DFT results

AlN, point defect Ru(Al), charge 0, spin 1/2, about C1 symmetry, nucleus: Al with 4 N at 1.88 to 1.91 Å, 3.21 Å from the atom with the most spin by r2SCAN on HSE06 geometries => ²⁷Al CQ 3.01 MHz, integrated spin magnetization in the atom's Voronoi volume 0.004 electrons